{"formula": "bare Ru(0001)", "case": "S atom (bonded to 2 O, and to Ru of the surface) of intact adsorbed SO2, coverage 0.99 per nm²", "xc": "r2SCAN ΔSCF on r2SCAN+rVV10 geometries", "binding energy of the S 2p3/2 photoemission line (zero at the Fermi level, calibrated using one measured line) [eV]": 164.27}
{"formula": "(101) surface of α-cristobalite SiO2 with a single-silanol density of 4.9 nm⁻²", "case": "S atom (in a molecule with no bond to the surface; bonded to H and C; accepting an H bond from O) of intact adsorbed PhSH, at a coverage of 0.61/nm²", "xc": "r2SCAN ΔSCF on r2SCAN+rVV10 geometries", "remark": "its lab check passed, but had no case like this", "S 2p3/2 XPS peak position on a binding-energy scale zeroed at the adsorbate-free surface's vacuum level and calibrated with one measured line [eV]": 169.23}
{"formula": "clean (001)-oriented monoclinic HfO2 surface", "case": "S atom (bonded to H and C, and to Hf of the surface; donating an H bond to O) of intact adsorbed EtSH, at a coverage of 0.95/nm²", "xc": "r2SCAN ΔSCF on r2SCAN+rVV10 geometries", "remark": "its lab check passed, but had no case like this; the surface is metastable, as it has a lower form; at best metastable, as a reacted form is lower", "S 2p3/2 XPS peak position on a binding-energy scale zeroed at the adsorbate-free surface's vacuum level and calibrated with one measured line [eV]": 169.12}
{"formula": "p(2×2)-O/Ir(111) (0.25 ML, fcc hollow)", "case": "S atom (bonded to C, and to Ir of the surface) of intact adsorbed COS, at a coverage of 0.98/nm²", "xc": "r2SCAN ΔSCF on r2SCAN+rVV10 geometries", "remark": "its lab check passed, but had no case like this; at best metastable, as a reacted form is lower", "binding energy of the S 2p3/2 photoemission line (zero at the Fermi level, calibrated using one measured line) [eV]": 161.17}